DFT results

A (010)-oriented surface of ZnLiNaSe2 (C2/m) (8.1 Å film) was studied in HISS, where its theoretical smallest direct gap equals 3.133 eV.
Within HSEsol, a neutral Sn-on-Y antisite defect in YPd<sub>2</sub>Sn intermetallic (P6<sub>3</sub>/mmc, hexagonal) (32 atoms/cell) is found to have a density of states within about 0.4 eV of the Fermi level of 0.332 states/eV per atom.
Be<sub>2</sub>Ge<sub>2</sub>PSbAs<sub>2</sub> (C2, monoclinic) was studied in PBEsol, where its bulk modulus equals 73 GPa.
AlSiTe (R-3m, rhombohedral) was studied in LDA+SOC, where its mean electron effective mass equals 0.51 electron masses.
Within PBEsol, a (100)-oriented surface of potassium sodium niobium selenide K<sub>2</sub>NaNbSe<sub>4</sub> (I-42m, tetragonal) (film 15.9 angstroms in thickness) (remark: doubtful: the cells may differ in a second way, such as a distortion that only some of them made, so their differences needn't come from the stated change) is found to have an electron affinity of 4.0 eV.
the hafnium vanadium oxide HfV<sub>2</sub>O<sub>6</sub> (C2/m, monoclinic) was studied in PBEsol, where its formation energy equals -2.7 eV per atom.
ScZrPSe (R3m) was studied in PET-OMat-S (machine-learned potential), where its volume equals 20 Å³ per atom.
the cesium lead tin telluride Cs<sub>2</sub>PbSn<sub>2</sub>Te<sub>4</sub> (C2/m, monoclinic) was studied in PET-MAD-S 1.6 (machine-learned potential), where its lowest optical phonon at the zone centre (negative if imaginary) equals 31.39 cm⁻¹.
Within r²SCAN+D3(BJ), a (001)-oriented surface of francium vanadium telluride FrVTe<sub>2</sub> (C2/c, monoclinic) (film 8.5 angstroms in thickness) is found to have a net magnetic moment of 0.5 μB per atom.
Within WC, a neutral Rh vacancy in FeRh2Al3 (P4/mmm) (24-atom cell, from the pure elements) (remark: doubtful: it includes the strain energy of another functional's geometry) is found to have a formation energy of 2.4 eV.
Bi-site Mg in zirconium bismuth arsenide Zr<sub>2</sub>BiAs (P6<sub>3</sub>/mmc, hexagonal) (substitution level 1/8) was studied in PBEsol, where its density of states within about 0.4 eV of the Fermi level equals 0.437 states/eV per atom.
Within r2SCAN, PtTe5 (Cmmm) (remark: doubtful) is found to have a density of states within about 0.4 eV of the Fermi level of 0.280 states/eV per atom.
Within r2SCAN, Si-site Ga (site 2 of 3) in WGeSi (Fmm2, orthorhombic) (substitution level 1/12) is found to have a substitution energy of 0.3 eV.
Within HSE12, a (11-20)-oriented surface of rubidium potassium zinc phosphide RbKZn<sub>2</sub>P<sub>2</sub> (P-3m1, trigonal) (film 6.1 angstroms in thickness) (remark: doubtful: it includes the strain energy of another functional's geometry) is found to have a surface energy of 0.5 J/m².
Within optB88-vdW, a neutral W vacancy (site 4 of 4) in W2Se3Te (Pmm2) (24-atom cell, from the pure elements) (remark: doubtful: it includes the strain energy of another functional's geometry) is found to have a formation energy of 3.2 eV.
Within r²SCAN+D3(BJ), Sn<sub>3</sub>Se<sub>2</sub>S<sub>4</sub> (Cm, monoclinic) is found to have a mean distance from S to its 3 nearest neighbours of 2.584 Å and a mean distance from Se to its 3 nearest neighbours of 2.683 Å.